According to DFT-PBE, Li2MnFeO4 (P2) (-1.5% biaxial strain in the (001) plane) (remark: doubtful) has an average in-plane normal stress (+ tensile, − compressive) of -3.312 GPa. According to DFT-PBE, tetragonal Mn5Pt2Re (P4/mmm, #123) (biaxially strained by +1.5% in the (001) plane) (remark: doubtful) has an average in-plane normal stress (+ tensile, − compressive) of 4.130 GPa. At the DFT-r2SCAN level, tetragonal WO3 (P4/ncc) (+3.6% biaxial strain in the (001) plane) shows an average in-plane normal stress (+ tensile, − compressive) of 9.498 GPa. At the DFT-PBE level, Cd2SnGeO6 (R3) (+2.4% biaxial strain in the (0001) plane) shows an average in-plane normal stress (+ tensile, − compressive) of 6.922 GPa. According to DFT-PBEsol, tetragonal Ba2O6TiZr (P4/mmm, #123) (biaxially strained by -2.4% in the (001) plane) has an average in-plane normal stress (+ tensile, − compressive) of -9.902 GPa. According to DFT-PBE, CoCuSi2 (Pmn21) (-2.25% biaxial strain in the (100) plane, other dimensions held) (remark: doubtful) has an average in-plane normal stress (+ tensile, − compressive) of -7.794 GPa. According to DFT-PBE, tetragonal K2NbO6Ta (P4mm, #99) (ε_biax = +2% in the (001) plane, all other strains zero) has an average in-plane normal stress (+ tensile, − compressive) of 8.021 GPa. According to DFT-PBEsol, trigonal LaLuO3 (P3m1, #156) (biaxially strained by +1.6% in the (0001) plane) has an average in-plane normal stress (+ tensile, − compressive) of 4.182 GPa. At the DFT-PBE level, monoclinic AlCu2GaO4 (C2/m, #12) (ε_biax = -1.5% in the (001) plane, all other strains zero) (remark: doubtful) shows an average in-plane normal stress (+ tensile, − compressive) of -7.423 GPa. According to DFT-r2SCAN, monoclinic GeS2Sn (Cm, #8) (biaxially strained by +0.75% in the (001) plane) (remark: doubtful: it relaxed to a cell whose proportions differ from the given one's by over 8%) has an average in-plane normal stress (+ tensile, − compressive) of 0.278 GPa. At the DFT (LDA) level, HgZnS2 (P3m1) (+1.6% biaxial strain in the (0001) plane, other dimensions held) shows an average in-plane normal stress (+ tensile, − compressive) of 2.327 GPa. At the PBE+D3 level, orthorhombic Bi2In3Sb (Pmm2, #25) (biaxially strained by +1% in the (001) plane) shows an average in-plane normal stress (+ tensile, − compressive) of 0.577 GPa. According to DFT-PBE, orthorhombic Br3Cs2I3Sn2 (Pmmm, #47) (ε_biax = +1.5% in the (001) plane, all other strains zero) has an average in-plane normal stress (+ tensile, − compressive) of 0.637 GPa. At the DFT-r2SCAN level, Sn2GeTe3 (P-3m1) (+1% biaxial strain in the (11-20) plane) shows an average in-plane normal stress (+ tensile, − compressive) of 0.977 GPa. According to rev-vdW-DF2, rhombohedral O3SrTi (R3m, #160) (biaxially strained by +2.25% in the (11-20) plane) has an average in-plane normal stress (+ tensile, − compressive) of 6.080 GPa. At the r2SCAN+rVV10 level, monoclinic Mo2SSe2Te5W2 (Cm, #8) (biaxially strained by -2.4% in the (100) plane) shows an average in-plane normal stress (+ tensile, − compressive) of -4.801 GPa. According to DFT-PBEsol, hexagonal H3LuO3 (P63, #173) (ε_biax = +3% in the (11-20) plane, all other strains zero) has an average in-plane normal stress (+ tensile, − compressive) of 5.696 GPa. At the DFT-PBE level, monoclinic Ge2STe (Pm, #6) (ε_biax = +1.6% in the (100) plane, all other strains zero) shows an average in-plane normal stress (+ tensile, − compressive) of 0.808 GPa. At the DFT-PBEsol level, orthorhombic CuHf2Ni (Amm2, #38) (biaxially strained by +0.8% in the (010) plane) (remark: doubtful) shows an average in-plane normal stress (+ tensile, − compressive) of 1.590 GPa. At the DFT-PBEsol level, hexagonal CuIn2Ni3 (P-6m2, #187) (biaxially strained by +0.5% in the (0001) plane) (remark: doubtful) shows an average in-plane normal stress (+ tensile, − compressive) of 1.304 GPa. According to DFT (LDA), orthorhombic F4MgZn (Cmmm, #65) (biaxially strained by -1.5% in the (001) plane) (remark: doubtful) has an average in-plane normal stress (+ tensile, − compressive) of -3.008 GPa. According to DFT-PBEsol, hexagonal AlGaO6Sc2 (P-6m2, #187) (biaxially strained by -3.6% in the (11-20) plane) has an average in-plane normal stress (+ tensile, − compressive) of -10.69 GPa. According to DFT-PBEsol, tetragonal C3GePb4 (P-4m2, #115) (biaxially strained by -3% in the (001) plane) has an average in-plane normal stress (+ tensile, − compressive) of -1.271 GPa. According to DFT-PBE, hexagonal AlO4P (P63mc, #186) (ε_biax = +2.4% in the (0001) plane, all other strains zero) has an average in-plane normal stress (+ tensile, − compressive) of 6.125 GPa.